Within DFT (r2SCAN), orthorhombic TiNb$_{5}$ (Cmmm) (P = 7.5 GPa) is found to have a longest Ti–neighbour distance in the first coordination sphere of 2.837 Å and a relative change in volume ΔV/V$_{0}$ of -4.193 %.
Within DFT (r2SCAN), KLaTi2O6 (C2/m) (+2% uniaxial strain along [010]) is found to have a longest Ti–neighbour distance in the first coordination sphere of 1.981 Å and a mean ε$_{trans}$ of -0.447 %.
HfTi2N2 (Immm) (at 10 GPa) was studied in DFT (r2SCAN), where its longest Ti–neighbour distance in the first coordination sphere equals 2.077 Å and its relative change in volume ΔV/V$_{0}$ equals -4.250 %.
monoclinic Ti$_{2}$TaMoNb$_{2}$C$_{6}$ (C2) ((001) in-plane biaxial strain of -0.5%) was studied in DFT (r2SCAN), where its longest Ti–neighbour distance in the first coordination sphere equals 2.206 Å and its lattice strain perpendicular to the (001) planes equals 0.307 %.
Within DFT (r2SCAN), rhombohedral BaTiO$_{3}$ (R3m) (under uniaxial strain of +1% in the [11$\bar{2}$0] direction) (remark: doubtful: two programs disagree under PBEsol) is found to have a longest Ti–neighbour distance in the first coordination sphere of 2.188 Å.
Within hybrid DFT (HSE06), orthorhombic HfTi$_{2}$SiO$_{8}$ (Cmm2) is found to have a longest Ti–neighbour distance in the first coordination sphere of 2.040 Å.
Ti2VMoN2 (Imm2) was studied in DFT (r2SCAN), where its longest Ti–neighbour distance in the first coordination sphere equals 2.123 Å.
Within DFT (r2SCAN), orthorhombic TiNb$_{2}$Al$_{9}$ (Fmmm) (P = 2.5 GPa) is found to have a longest Ti–neighbour distance in the first coordination sphere of 2.856 Å and a relative change in volume ΔV/V$_{0}$ of -1.851 %.
orthorhombic Ti$_{5}$VNiPd (Pmm2) ((100) in-plane biaxial strain of +4.5%) was studied in DFT (r2SCAN), where its longest Ti–neighbour distance in the first coordination sphere equals 3.168 Å and its lattice strain perpendicular to the (100) planes equals -3.751 %.
monoclinic Ti$_{4}$MoWC$_{4}$ (Pm) ((001) in-plane biaxial strain of +0.75%) was studied in DFT (r2SCAN), where its longest Ti–neighbour distance in the first coordination sphere equals 2.196 Å and its lattice strain perpendicular to the (001) planes equals -0.453 %.